Relaxed structures from a DFT study of interstitial Si near the interface of HfO2/SiO2 on Si(001)

They can include metastable forms and reference structures, such as a clean host or a free molecule. Learned potentials proposed many of the starting structures, and made any amorphous part.

A periodic cell (H4Hf33O130Si123, charge +1, net moment 1 μB), relaxed in r2SCAN:
290
Lattice="10.8885 0 0 0 10.8885 0 1.0762 -0.3654 37.9438" pbc="T T T"
O 2.85 2.742 0.13
O 8.312 8.123 0.182
Si 4.031 3.864 0.297
Si 9.458 9.275 0.273
Si 1.594 1.74 0.422
Si 2 7.053 0.393
Si 4.095 9.391 0.407
Si 7.201 6.977 0.496
Si 7.512 1.802 0.569
Si 9.179 3.584 0.597
Si 0.236 8.154 1.546
Si 2.824 0.057 1.607
Si 5.672 2.784 1.648
Si 8.48 0.027 1.718
Si 3.028 5.47 1.73
Si 5.627 8.202 1.732
Si 0.098 2.774 1.849
Si 8.308 5.391 1.791
Si 4.264 1.386 2.969
Si 9.776 6.802 2.995
Si 1.523 9.543 2.994
Si 7.023 9.581 3.04
Si 6.921 4.113 3.149
Si 1.552 4.168 3.07
Si 4.34 6.817 3.128
Si 9.778 1.308 3.192
Si 5.619 0.036 4.376
Si 2.92 2.746 4.368
Si 8.338 2.719 4.433
Si 0.204 5.501 4.436
Si 2.903 8.202 4.38
Si 8.392 8.175 4.361
Si 0.249 -0.041 4.488
Si 5.64 5.475 4.528
Si 1.596 1.384 5.782
Si 6.965 1.378 5.771
Si 4.24 4.091 5.791
Si 9.719 4.106 5.767
Si 7.048 6.848 5.797
Si 1.555 6.861 5.774
Si 9.721 9.51 5.785
Si 4.272 9.557 5.756
Si 8.346 0.013 7.096
Si 5.618 2.74 7.133
Si 11.088 2.742 7.118
Si 2.895 5.483 7.118
Si 5.647 8.204 7.124
Si 2.937 0.03 7.154
Si 8.38 5.464 7.157
Si 11.079 8.173 7.156
Si 4.291 1.393 8.523
Si 9.7 1.375 8.458
Si 1.543 4.131 8.475
Si 6.982 4.096 8.486
Si 4.274 6.823 8.473
Si 9.728 6.825 8.532
Si 1.552 9.545 8.492
Si 7.008 9.569 8.483
Si 11.036 0.001 9.818
Si 8.332 2.717 9.835
Si 2.921 2.8 9.829
Si 5.625 5.462 9.84
Si 2.93 8.188 9.842
Si 5.672 0.032 9.86
Si 11.085 5.455 9.873
Si 8.348 8.211 9.857
Si 1.524 1.403 11.079
Si 4.287 4.126 11.25
Si 9.67 4.093 11.178
Si 1.566 6.834 11.21
Si 6.959 6.853 11.183
Si 4.326 9.541 11.188
Si 7.01 1.37 11.269
Si 9.684 9.567 11.257
Si 2.937 0.096 12.383
Si 11.021 2.67 12.46
Si 8.322 5.504 12.506
Si 5.648 2.745 12.616
Si 2.944 5.528 12.602
Si 5.649 8.183 12.625
Si 11.087 8.197 12.557
Si 8.307 -0.015 12.697
Si 1.513 4.057 13.719
Si 1.635 9.626 13.738
Si 4.264 1.322 13.896
Si 6.981 4.182 13.929
Si 9.7 6.835 13.89
Si 9.722 1.356 13.979
Si 4.226 6.923 14.063
Si 6.973 9.491 14.134
Si 2.613 2.506 15.042
Si 10.916 5.228 15.046
Si 8.654 3.085 15.148
Si 0.522 0.198 15.163
Si 3.267 8.803 15.202
Si 5.078 10.423 15.218
Si 5.833 5.752 15.306
Si 8.198 7.845 15.419
O 1.545 1.396 15.599
O 9.809 4.146 15.664
O 7.025 6.765 15.788
H 0.802 5.881 16.126
O 3.091 3.249 16.412
O 7.906 2.524 16.494
H 5.343 -0.03 16.621
O 11.184 10.266 16.575
O 5.159 5.271 16.724
O 2.511 8.7 16.688
O 8.905 8.114 16.891
Si 1.275 9.362 17.518
Si 2.551 3.312 17.927
Si 7.854 2.896 18.05
O 1.068 3.995 17.984
O 10.005 5.92 17.963
Si 9.784 7.516 18.116
Si 5.216 4.704 18.214
O 11.24 8.203 18.157
O 6.543 3.791 18.392
O 9.289 3.49 18.509
O 2.521 1.855 18.599
Si 10.542 4.529 18.602
O 3.784 4.084 18.665
O 1.886 10.222 18.747
O 7.591 1.512 18.836
O 5.386 5.855 19.366
O 9.022 7.798 19.548
Si 1.922 0.724 19.559
O 11.289 1.201 19.938
O 6.563 10.364 20.138
Si 7.47 0.796 20.241
O 10.84 4.769 20.169
O 8.935 0.493 20.84
O 2.754 0.582 20.936
Si 5.24 5.822 20.945
Si 9.282 7.993 21.128
Si 10.375 1.093 21.24
O 8.032 4.195 21.277
O 6.764 1.791 21.39
O 6.308 6.841 21.541
O 10.493 8.917 21.495
O 5.406 4.181 21.59
O 3.752 6.048 21.565
Hf 6.105 9.169 21.586
Hf 9.974 4.542 21.858
O 9.351 6.559 21.965
O 7.993 8.56 22.003
O 10.21 2.493 22.108
Si 6.969 3.321 22.072
O 4.239 8.513 22.131
O 2.778 3.216 22.214
O 1.689 7.68 22.184
Si 3.188 7.321 22.437
O 11.035 0.256 22.458
O 5.056 -0.173 22.688
Si 4.212 3.688 22.697
Hf 3.09 0.946 22.833
O 11.419 4.952 23.216
Hf 0.685 9.177 23.156
O 4.766 2.267 23.331
Hf 7.658 6.763 23.274
O 2.513 9.969 23.508
Hf 6.556 0.988 23.6
O 6.503 5.203 23.802
O 1.628 1.832 23.875
O 3.868 4.673 23.934
O 8.923 4.851 23.94
Hf 10.498 1.487 24.149
O 3.429 7.24 24.112
O 5.977 7.782 24.076
O 8.492 1.734 24.156
Hf 4.467 9.336 24.229
Hf 1.867 3.847 24.254
O 11.479 7.768 24.673
Hf 10.445 5.98 24.849
O 8.78 7.414 24.815
O 10.713 10.501 24.814
Hf 7.493 3.643 24.88
O 6.278 10.236 24.884
Hf 5.107 6.079 25.039
O 3.83 0.501 25.171
O 11.018 3.176 25.322
O 6.421 1.797 25.479
O 1.414 5.493 25.598
O 5.638 4.152 25.877
O 2.746 3.074 25.985
Hf 2.172 7.347 26.026
O 3.738 8.815 26.073
Hf 4.592 2.372 26.227
O 6.709 6.335 26.385
O 3.796 6.085 26.559
O 8.61 9.716 26.567
O 9.792 5.997 26.704
Hf 8.329 7.574 26.836
Hf 10.517 10.408 26.843
Hf 6.798 10.583 26.793
O 1.476 0.809 26.89
O 7.994 3.697 26.859
O 1.281 9.121 26.908
Hf 3.031 10.499 26.938
O 9.959 1.464 26.986
Hf 0.974 2.749 27.221
O 4.812 0.671 27.49
O 6.472 8.8 27.62
Hf 6.544 4.834 27.842
O 5.058 3.243 28.12
O 1.948 6.955 28.115
O 9.96 7.943 28.119
O 7.359 1.054 28.178
O 10.411 3.922 28.242
Hf 8.892 2.491 28.351
O 2.337 3.795 28.373
Hf 3.305 5.562 28.533
O 8.007 6.125 28.573
Hf 9.942 5.849 28.846
O 5.229 6.246 28.887
O 2.786 9.734 28.897
O 10.626 10.356 28.918
Hf 0.828 8.533 29.036
Hf 5.711 1.668 29.324
O 0.963 1.889 29.369
O 7.305 3.431 29.408
Hf 5.77 8.212 29.437
O 5.489 10.452 29.819
O 3.772 1.479 29.912
O 11.115 6.925 30.158
O 9.303 1.896 30.263
Hf 2.407 2.949 30.259
O 2.988 5.082 30.424
O 7.384 8.128 30.407
Hf 10.915 0.518 30.622
Hf 3.622 10.338 30.562
O 9.553 4.687 30.764
O 4.38 8.407 30.875
O 0.927 9.371 30.928
O 5.852 2.524 31.263
Hf 7.947 3.256 31.408
O 1.981 0.862 31.622
O 1.068 3.699 31.659
Si 10.591 4.508 31.987
Si 7.728 8.38 31.971
O 3.499 3.35 32.133
O 7.081 4.935 32.076
O 9.191 7.82 32.221
Hf 11.186 7.867 32.191
O 9.898 0.118 32.3
O 2.407 7.202 32.294
O 7.497 9.938 32.297
Hf 2.529 5.176 32.506
O 7.806 1.695 32.601
Si 4.85 2.592 32.557
O 11.25 5.809 32.664
O 3.235 9.827 32.703
O 6.505 7.587 32.792
Si 8.414 0.244 32.93
O 4.297 1.095 32.907
Si 2.777 0.47 33.018
O 4.733 5.932 32.965
Hf 4.07 7.936 33.003
O 9.759 3.583 33.064
Si 6.385 5.925 33.116
O 5.462 3.318 33.875
O 11.197 8.738 33.957
O 1.941 0.763 34.328
O 8.239 0.065 34.545
O 2.45 5.192 34.454
O 7.199 5.816 34.518
Si 9.982 3.427 34.737
O 3.423 7.606 34.839
O 11.509 2.869 35.054
O 8.777 2.503 35.242
O 9.261 7.46 35.241
O 3.487 2.538 35.324
O 9.647 4.906 35.279
Si 5.113 2.8 35.406
Si 10.75 8.144 35.387
O 6.191 1.566 35.543
Si 1.958 1.95 35.453
Si 8.495 6.052 35.487
Si 2.44 6.447 35.476
Si 7.803 1.237 35.573
O 11.822 6.983 35.731
O 5.436 3.817 36.633
O 10.804 9.23 36.616
O 1.858 1.267 36.913
O 2.857 5.88 36.934
O 7.868 5.987 36.979
O 8.167 0.776 37.063
H 5.814 9.594 37.134
H 10.735 3.631 37.205
O 4.085 7.89 37.876

A periodic cell (H4Hf33O130Si123, charge +1, net moment 1 μB), relaxed in r2SCAN:
290
Lattice="10.8885 0 0 0 10.8885 0 1.0762 -0.3654 37.9438" pbc="T T T"
O 2.888 2.73 0.116
O 8.357 8.104 0.188
Si 4.058 3.865 0.292
Si 9.488 9.272 0.286
Si 1.628 1.736 0.428
Si 2.035 7.048 0.396
Si 4.139 9.376 0.393
Si 7.238 6.968 0.513
Si 7.549 1.803 0.569
Si 9.226 3.582 0.593
Si 0.282 8.159 1.548
Si 2.875 0.05 1.593
Si 5.714 2.793 1.641
Si 8.522 0.03 1.72
Si 3.07 5.469 1.731
Si 5.672 8.206 1.735
Si 8.362 5.387 1.793
Si 0.145 2.78 1.852
Si 4.318 1.381 2.958
Si 9.834 6.799 2.994
Si 1.583 9.54 2.988
Si 7.076 9.579 3.042
Si 6.977 4.107 3.146
Si 1.607 4.164 3.074
Si 4.394 6.812 3.123
Si 9.835 1.303 3.186
Si 5.679 0.04 4.372
Si 2.984 2.742 4.364
Si 8.403 2.716 4.425
Si 0.268 5.503 4.436
Si 2.966 8.201 4.372
Si 8.455 8.175 4.358
Si 0.315 -0.04 4.477
Si 5.705 5.476 4.519
Si 4.34 9.552 5.747
Si 1.664 1.378 5.774
Si 7.04 1.374 5.762
Si 4.315 4.089 5.781
Si 9.788 4.1 5.759
Si 7.115 6.843 5.79
Si 1.628 6.859 5.768
Si 9.796 9.509 5.774
Si 3.011 0.026 7.144
Si 8.428 0.013 7.086
Si 0.275 2.739 7.109
Si 5.707 2.744 7.118
Si 2.979 5.486 7.106
Si 8.456 5.46 7.146
Si 0.27 8.178 7.144
Si 5.721 8.201 7.115
Si 4.384 1.391 8.491
Si 9.782 1.374 8.454
Si 1.634 4.127 8.452
Si 7.07 4.093 8.484
Si 4.358 6.82 8.471
Si 9.811 6.823 8.508
Si 1.636 9.537 8.488
Si 7.096 9.56 8.465
Si 5.764 0.032 9.825
Si 11.127 0 9.808
Si 8.425 2.72 9.839
Si 3.034 2.806 9.794
Si 0.292 5.46 9.838
Si 5.72 5.463 9.838
Si 3.019 8.184 9.845
Si 8.436 8.2 9.838
Si 1.653 1.403 11.03
Si 7.086 1.359 11.248
Si 4.386 4.12 11.242
Si 9.789 4.109 11.155
Si 1.653 6.814 11.202
Si 7.063 6.846 11.185
Si 4.438 9.546 11.166
Si 9.774 9.551 11.231
Si 3.058 0.107 12.353
Si 11.187 2.7 12.395
Si 8.445 5.505 12.506
Si 11.174 8.184 12.54
Si 5.741 2.734 12.613
Si 3.043 5.516 12.597
Si 5.759 8.199 12.614
Si 8.389 -0.033 12.656
Si 1.753 9.617 13.669
Si 9.866 1.362 13.813
Si 1.645 4.041 13.755
Si 4.348 1.323 13.909
Si 7.116 4.15 13.906
Si 9.799 6.85 13.918
Si 4.324 6.937 14.029
Si 7.081 9.492 14.149
Si 0.579 0.173 15.041
Si 11.032 5.232 15.039
Si 2.688 2.453 15.115
Si 8.842 3.029 15.054
Si 5.944 5.733 15.21
Si 3.347 8.816 15.184
Si 5.172 10.419 15.212
Si 8.284 7.84 15.474
O 1.596 1.329 15.602
O 9.934 4.127 15.63
O 7.102 6.747 15.766
H 0.907 5.885 16.127
O 8.287 2.225 16.36
O 11.111 10.158 16.373
O 3.165 3.098 16.532
O 5.217 5.149 16.549
H 5.426 -0.036 16.619
O 2.544 8.767 16.654
O 8.912 8.08 16.994
Si 1.241 9.405 17.401
Si 8.017 2.635 17.882
O 6.566 3.358 17.938
O 10.072 5.896 17.948
Si 2.66 3.392 18.032
O 1.17 4.087 17.992
Si 5.47 4.553 18.013
O 11.298 8.225 18.129
Si 9.867 7.483 18.167
O 9.305 3.467 18.46
O 1.731 10.45 18.529
O 3.981 4.196 18.63
Si 10.585 4.497 18.586
O 7.865 1.235 18.678
O 2.47 2.057 18.914
O 6.249 5.687 18.935
Si 1.685 0.8 19.551
O 9.241 7.669 19.683
O 11.016 1.219 19.916
O 6.635 10.02 19.863
Si 7.346 0.594 20.059
O 10.841 4.719 20.167
Si 6.657 5.367 20.467
O 6.144 3.815 20.602
O 2.377 0.418 20.944
O 8.672 0.493 21.033
O 8.103 5.251 21.2
Hf 6.031 8.744 21.22
Si 10.137 1.155 21.264
O 6.076 6.617 21.335
Si 9.405 7.996 21.262
O 10.378 9.175 21.599
O 3.3 5.832 21.715
O 4.813 1.634 21.795
Si 5.453 3.121 21.872
Hf 9.962 4.615 21.863
O 7.891 8.336 21.872
O 4.137 8.375 21.933
O 9.948 2.598 22.057
O 1.587 7.863 22.143
O 2.503 3.306 22.322
O 9.718 6.756 22.331
Si 3.691 4.414 22.397
Si 3.018 7.275 22.377
O 10.912 0.433 22.502
O 5.797 10.138 22.619
Hf 2.945 1.195 22.659
O 6.56 2.837 23.049
Hf 7.616 6.581 23.136
Hf 0.732 9.384 23.161
O 11.373 4.952 23.258
O 2.669 10.152 23.475
Hf 6.289 0.916 23.73
O 6.426 5.138 23.807
O 8.866 4.826 23.898
O 1.528 1.839 23.958
O 3.668 4.684 24.04
O 5.9 7.625 23.962
Hf 4.49 9.151 24.021
O 3.333 7.272 24.056
Hf 10.378 1.518 24.222
O 8.38 1.688 24.212
O 4.334 1.413 24.317
Hf 1.75 3.826 24.387
O 11.46 7.917 24.65
Hf 10.372 6.151 24.709
Hf 7.467 3.579 24.837
O 8.593 7.389 24.752
O 10.694 10.535 24.854
Hf 5.037 6.024 24.996
O 5.931 10.181 25.057
O 10.917 3.147 25.429
O 1.281 5.584 25.602
O 6.462 1.701 25.674
O 5.592 4.122 25.867
O 3.574 8.998 25.932
Hf 2.105 7.374 26.027
O 2.647 3.06 26.106
Hf 4.539 2.418 26.164
O 6.585 6.338 26.39
O 8.491 9.72 26.512
O 9.711 6.059 26.614
O 3.734 6.151 26.559
Hf 8.213 7.553 26.769
Hf 6.684 10.601 26.846
O 1.475 0.754 26.886
O 7.928 3.712 26.854
Hf 10.398 10.335 26.866
O 1.18 9.071 27.009
O 9.898 1.398 27.05
Hf 2.888 10.37 27.217
O 4.603 0.652 27.312
Hf 0.9 2.688 27.298
O 6.397 8.784 27.662
Hf 6.473 4.832 27.822
O 4.96 3.291 28.148
O 9.85 7.966 28.1
O 7.236 1.06 28.25
O 10.311 3.902 28.241
O 1.894 6.964 28.159
Hf 8.792 2.481 28.346
O 2.198 3.838 28.427
Hf 3.241 5.563 28.54
O 7.929 6.121 28.546
Hf 9.858 5.838 28.773
O 5.168 6.244 28.912
O 10.553 10.351 28.934
Hf 11.573 8.486 29.092
O 2.672 9.665 29.065
Hf 5.624 1.75 29.339
O 0.916 1.86 29.378
O 7.225 3.439 29.419
Hf 5.756 8.164 29.464
O 5.422 10.476 29.758
O 3.693 1.466 29.901
O 10.981 6.872 30.158
O 9.237 1.891 30.257
Hf 2.344 2.954 30.272
O 2.977 5.071 30.447
O 7.366 8.099 30.446
Hf 10.836 0.502 30.643
Hf 3.649 10.349 30.653
O 9.475 4.663 30.769
O 4.402 8.433 30.934
O 11.623 9.336 30.976
O 5.772 2.537 31.264
Hf 7.891 3.257 31.413
O 1.908 0.819 31.641
O 1.004 3.688 31.648
Si 10.523 4.491 31.979
Si 7.667 8.367 32.015
O 7.028 4.927 32.106
O 3.418 3.321 32.167
Hf 11.101 7.834 32.239
O 9.823 0.142 32.328
O 2.357 7.187 32.292
O 9.117 7.8 32.313
O 7.427 9.931 32.313
Hf 2.465 5.163 32.517
O 7.715 1.691 32.6
Si 4.78 2.572 32.567
O 11.194 5.778 32.674
O 3.171 9.799 32.74
O 6.44 7.578 32.832
Si 8.335 0.249 32.943
O 4.235 1.051 32.851
Si 2.7 0.442 33.038
O 4.685 5.908 33.005
Hf 4.021 7.906 33.031
O 9.711 3.558 33.067
Si 6.337 5.912 33.153
O 5.42 3.276 33.878
O 11.176 8.719 33.986
O 1.901 0.751 34.36
O 2.397 5.183 34.466
O 7.165 5.81 34.548
O 8.173 0.062 34.556
Si 9.945 3.415 34.739
O 3.369 7.596 34.863
O 11.473 2.856 35.061
O 3.455 2.533 35.325
O 8.737 2.497 35.25
O 9.619 4.898 35.275
O 9.234 7.456 35.27
Si 5.082 2.791 35.421
Si 10.726 8.132 35.419
Si 1.926 1.949 35.473
Si 8.471 6.043 35.506
Si 2.4 6.429 35.5
Si 7.768 1.231 35.597
O 6.155 1.557 35.58
O 11.783 6.959 35.77
O 5.425 3.833 36.62
O 10.806 9.236 36.627
O 1.855 1.271 36.935
O 2.849 5.867 36.948
O 7.871 5.972 37.007
O 8.168 0.768 37.075
H 5.859 9.569 37.116
H 10.779 3.639 37.203
O 4.136 7.867 37.864

A periodic cell (H4Hf33O130Si123), relaxed in r2SCAN:
290
Lattice="10.8885 0 0 0 10.8885 0 1.0762 -0.3654 37.9438" pbc="T T T"
O 2.879 2.749 0.144
O 8.345 8.126 0.19
Si 4.053 3.881 0.289
Si 9.48 9.291 0.254
Si 1.617 1.752 0.422
Si 2.028 7.073 0.378
Si 4.135 9.404 0.398
Si 7.223 6.989 0.491
Si 7.538 1.816 0.554
Si 9.215 3.597 0.589
Si 0.271 8.179 1.531
Si 2.863 0.07 1.598
Si 5.707 2.807 1.639
Si 8.515 0.044 1.706
Si 3.057 5.49 1.72
Si 5.664 8.222 1.734
Si 8.344 5.404 1.781
Si 0.132 2.792 1.851
Si 4.309 1.399 2.959
Si 9.82 6.817 2.981
Si 1.567 9.555 2.985
Si 7.068 9.597 3.036
Si 6.965 4.125 3.143
Si 1.595 4.182 3.066
Si 4.379 6.829 3.119
Si 9.818 1.317 3.183
Si 5.668 0.054 4.37
Si 8.388 2.731 4.427
Si 2.97 2.761 4.361
Si 0.252 5.519 4.429
Si 2.951 8.216 4.373
Si 8.444 8.19 4.353
Si 0.299 -0.026 4.478
Si 5.689 5.492 4.517
Si 4.326 9.568 5.748
Si 1.65 1.395 5.773
Si 7.024 1.388 5.767
Si 4.298 4.104 5.783
Si 9.774 4.117 5.759
Si 1.61 6.872 5.769
Si 7.101 6.859 5.788
Si 9.779 9.522 5.777
Si 2.996 0.043 7.145
Si 8.41 0.023 7.093
Si 0.26 2.755 7.112
Si 5.686 2.758 7.123
Si 2.959 5.498 7.112
Si 8.439 5.476 7.148
Si 0.252 8.19 7.149
Si 5.707 8.216 7.118
Si 4.364 1.406 8.503
Si 9.766 1.387 8.456
Si 1.614 4.14 8.466
Si 7.051 4.108 8.486
Si 4.342 6.833 8.472
Si 9.793 6.835 8.518
Si 1.619 9.554 8.489
Si 7.078 9.571 8.479
Si 5.747 0.049 9.84
Si 11.108 0.013 9.814
Si 8.406 2.733 9.839
Si 3.01 2.815 9.813
Si 5.699 5.475 9.844
Si 3.003 8.2 9.842
Si 11.157 5.472 9.855
Si 8.418 8.207 9.857
Si 1.622 1.413 11.053
Si 9.758 4.114 11.171
Si 1.638 6.837 11.204
Si 7.042 6.846 11.203
Si 4.415 9.558 11.171
Si 9.758 9.566 11.246
Si 7.078 1.377 11.261
Si 4.369 4.133 11.254
Si 3.028 0.108 12.369
Si 11.145 2.703 12.422
Si 8.409 5.492 12.537
Si 5.731 2.749 12.626
Si 3.022 5.538 12.599
Si 5.739 8.216 12.618
Si 11.163 8.201 12.553
Si 8.381 -0.013 12.677
Si 1.614 4.064 13.745
Si 1.729 9.632 13.711
Si 4.336 1.327 13.901
Si 9.845 1.366 13.879
Si 9.785 6.85 13.908
Si 7.09 4.138 13.969
Si 4.308 6.954 14.031
Si 7.066 9.507 14.153
Si 0.593 0.206 15.107
Si 2.697 2.5 15.085
Si 11 5.236 15.053
Si 8.806 3.007 15.151
Si 5.924 5.767 15.233
Si 3.331 8.817 15.21
Si 5.154 10.43 15.222
Si 8.294 7.856 15.462
O 1.615 1.384 15.604
O 9.898 4.141 15.646
O 7.106 6.774 15.746
H 0.87 5.904 16.133
O 8.292 2.216 16.486
O 3.207 3.209 16.451
O 11.173 10.238 16.476
H 5.415 -0.011 16.622
O 5.186 5.286 16.597
O 2.535 8.742 16.679
O 8.948 8.084 16.964
Si 1.285 9.427 17.484
O 6.641 3.561 17.923
Si 8.043 2.751 17.991
Si 2.703 3.436 17.971
O 1.217 4.125 17.953
O 10.127 5.945 18.042
Si 5.461 4.666 18.053
Si 9.855 7.527 18.201
O 11.278 8.29 18.201
O 9.417 3.493 18.454
O 3.985 4.232 18.615
Si 10.67 4.532 18.639
O 1.877 10.405 18.621
O 2.573 2.035 18.738
O 7.743 1.504 18.956
O 6.149 5.765 19.048
Si 1.888 0.836 19.556
O 9.11 7.769 19.652
O 11.229 1.264 19.932
O 6.727 10.173 19.974
O 11.018 4.679 20.206
Si 7.476 0.689 20.302
Si 6.745 5.276 20.488
O 6.028 3.862 20.785
O 8.283 4.896 20.763
O 2.694 0.591 20.916
O 8.934 0.426 20.997
Si 9.326 8.024 21.244
Hf 6.099 8.742 21.175
Si 10.362 1.128 21.28
O 6.451 6.601 21.404
O 6.66 1.514 21.46
O 10.443 9.082 21.558
Hf 9.961 4.581 21.815
O 3.489 5.661 21.758
O 4.233 8.213 21.883
O 7.928 8.51 21.994
O 10.094 2.532 22.123
O 1.659 7.691 22.102
Si 5.744 2.95 22.167
O 9.534 6.683 22.187
Si 3.108 7.119 22.347
O 2.508 3.214 22.391
O 11.213 0.396 22.468
Si 3.815 4.201 22.454
O 5.782 10.048 22.576
Hf 2.772 1.072 22.838
O 4.704 1.576 22.922
Hf 0.751 9.201 23.129
O 11.342 4.973 23.262
Hf 7.606 6.65 23.266
O 2.639 9.962 23.391
Hf 6.536 0.857 23.591
O 6.371 5.123 23.746
O 8.793 4.844 23.857
O 3.377 7.187 24.029
Hf 4.525 9.124 23.994
O 8.353 1.756 24.098
O 1.466 1.868 24.115
O 3.688 4.581 24.091
O 5.931 7.617 24.056
Hf 10.374 1.539 24.238
Hf 1.74 3.87 24.39
O 11.441 7.808 24.615
Hf 7.302 3.575 24.765
Hf 10.343 6.034 24.791
O 8.674 7.414 24.812
O 10.614 10.508 24.779
Hf 5 5.987 25.021
O 6.002 10.209 24.982
O 3.575 0.761 25.254
O 6.25 1.761 25.436
O 10.836 3.234 25.417
O 1.283 5.563 25.636
O 5.525 4.13 25.894
O 3.636 8.875 25.893
Hf 2.113 7.378 26.01
O 2.589 3.147 26.16
Hf 4.448 2.368 26.253
O 6.614 6.304 26.373
O 8.458 9.711 26.533
O 3.719 6.129 26.572
O 9.681 5.994 26.67
O 7.847 3.641 26.805
Hf 8.216 7.554 26.811
Hf 10.389 10.359 26.815
Hf 2.927 10.527 26.827
Hf 6.628 10.546 26.836
O 1.309 0.785 26.938
O 9.794 1.414 26.914
O 1.188 9.113 26.868
Hf 0.856 2.732 27.28
O 4.693 0.666 27.51
O 6.357 8.752 27.64
Hf 6.452 4.809 27.812
O 1.887 6.982 28.121
O 9.885 7.966 28.056
O 7.223 1.031 28.194
O 4.919 3.268 28.172
Hf 8.746 2.467 28.277
O 10.255 3.896 28.252
O 2.139 3.867 28.467
Hf 3.222 5.567 28.533
O 7.926 6.11 28.565
Hf 9.856 5.848 28.794
O 2.697 9.73 28.838
O 5.154 6.236 28.897
O 10.521 10.358 28.905
Hf 11.643 8.545 28.999
Hf 5.595 1.666 29.331
O 0.885 1.894 29.398
O 7.21 3.426 29.39
Hf 5.683 8.18 29.453
O 5.373 10.439 29.821
O 3.67 1.471 29.938
O 11.008 6.952 30.135
O 9.2 1.88 30.224
Hf 2.335 2.963 30.288
O 7.315 8.14 30.409
O 2.971 5.107 30.453
Hf 3.488 10.317 30.519
Hf 10.817 0.528 30.591
O 9.483 4.682 30.779
O 4.279 8.391 30.873
O 0.904 9.385 30.898
O 5.782 2.518 31.271
Hf 7.881 3.258 31.363
O 1.9 0.875 31.645
O 1.012 3.73 31.674
Si 10.525 4.528 31.995
Si 7.666 8.407 31.965
O 7.027 4.938 32.08
O 3.438 3.361 32.162
O 9.134 7.868 32.228
Hf 11.129 7.884 32.154
O 9.834 0.116 32.294
O 2.342 7.217 32.307
O 7.42 9.964 32.3
Hf 2.471 5.195 32.5
O 7.765 1.725 32.607
Si 4.791 2.599 32.569
O 11.181 5.837 32.66
O 3.179 9.839 32.703
O 6.454 7.603 32.796
Si 8.354 0.265 32.921
Si 2.723 0.48 33.018
O 4.239 1.116 32.954
O 4.689 5.948 32.983
Hf 4.016 7.954 32.986
O 9.733 3.593 33.091
Si 6.34 5.938 33.115
O 5.428 3.328 33.88
O 11.172 8.737 33.941
O 1.91 0.77 34.35
O 8.196 0.083 34.542
O 2.402 5.207 34.46
O 7.174 5.835 34.516
Si 9.959 3.441 34.746
O 3.383 7.632 34.841
O 11.484 2.879 35.084
O 9.238 7.476 35.248
O 8.759 2.516 35.272
O 9.622 4.917 35.303
O 3.463 2.56 35.354
Si 5.09 2.816 35.406
Si 10.731 8.155 35.371
Si 1.938 1.961 35.461
Si 8.47 6.067 35.481
Si 2.411 6.467 35.469
Si 7.78 1.251 35.576
O 6.169 1.585 35.568
O 11.796 7 35.757
O 5.429 3.842 36.628
O 10.791 9.253 36.599
O 1.859 1.279 36.931
O 2.854 5.905 36.929
O 7.854 6.012 36.984
O 8.158 0.778 37.066
H 5.859 9.604 37.127
H 10.786 3.659 37.209
O 4.132 7.898 37.871
